First-principles data

We ran BLYP on NaIn2Br3 in No. 71 and found that its bulk modulus is 14 GPa.